Q: What does ωB97M-V//ωB97X-D3(BJ) give for the gas-phase fragmentation of GeF$_{2}$(NH$_{2}$)⁺ to F⁺ and neutral GeF(NH$_{2}$) (remark: not checked against measurements)?
A: The fragmentation energy at 0 K is 11.99 eV.

Q: What does ωB97M-V//ωB97X-D3(BJ) give for the gas-phase reaction B(NH$_{2}$)⁺ → B + NH$_{2}$⁺ (remark: not checked against measurements)?
A: The fragmentation energy at 0 K is 7.77 eV.

Q: What does ωB97M-V//ωB97X-D3(BJ) give for the gas-phase dissociation NtBu⁻ → (CH3)2CN⁻ + CH3 (parent molecule: tert-butylnitrene) (remark: not checked against measurements)?
A: The fragmentation energy at 0 K is 0.57 eV.

Task: estimate the ωB97M-V//ωB97X-D3(BJ) result for the gas-phase dissociation CuCl(vtms)⁺ (rearranged) → Cu(vtms)⁺ (rearranged) + Cl (vtms: vinyltrimethylsilane) (remark: not checked against measurements; the double hybrid and the other functionals disagree).
Answer: fragmentation energy at 0 K 1.71 eV